DFT results

MACE-MPA-0 (machine-learned potential) predicts that Pb₂Rh₃Te₂ (space group R3̄m) (remark: without LO-TO splitting) has a highest phonon wavenumber at q = 0 (without LO–TO splitting) of 202 cm^-1.

DFT (LDA) predicts that Bi₂SnP₂I₂ (space group R3m) has an average DOS within approximately ±0.2 eV of the Fermi level of 0.566 states/eV per atom.

PET-OMat-S (machine-learned potential) gives RuMnVTi (space group P4mm) a lowest zone-center optical phonon frequency (negative if imaginary) of 152.4 cm^-1.

DFT-r2SCAN predicts that ordered AlAs₀.₅Sb₀.₅ (space group P3m1) (remark: without LO-TO splitting) has a highest phonon wavenumber at q = 0 (without LO–TO splitting) of 359 cm^-1.

DFT (LDA) gives Ta2Nb2C3Si (space group R3m) (-0.75% uniaxial strain along [0001]) a V/N of 12.3 Å3/atom.

PBE0@PBE predicts that Ta₃SbO₁₀ (space group Pm) has a computed VBM–CBM gap of 3.37 eV.

DFT-r2SCAN gives Sn₃PbBa₂O₉ (space group P4/mmm) (at 7.5 gigapascals) a computed VBM–CBM gap of 2.34 eV.

DFT-r2SCAN predicts that AgYGe (space group P6̄2m) (-3% [112̄0] uniaxial strain) has an E(ε) − E(0) of 8.030 meV per atom and a uniaxial stress σ (positive in tension) of -4.082 GPa.

PET-OMAD-S (machine-learned potential) gives ZrSe2 (space group P21/c) a V/N of 22.4 Å3/atom.

DFT-PBE predicts that Al₉Pt₂Ca (space group P6/mmm) (-2% isotropic strain within the (0001) plane) has a cell length a of 8.047 Å, a cell length c of 4.014 Å, a mass density of 4.964 g/cc, a mean NN distance of 2.612 Å, a minimum first-shell distance around Ca of 3.466 Å and a maximum first-shell bond length around calcium of 3.466 Å.

DFT-PBEsol predicts that thortveitite-type Mg₂As₂O₇ has a mean bond length between the As site and its 4 nearest neighbours of 1.709 Å.

DFT-PBE gives ordered Al₀.₇₅In₀.₂₅N (space group Pm3̄m) (at 6 gigapascals) a conduction-band effective mass of 0.37 m₀.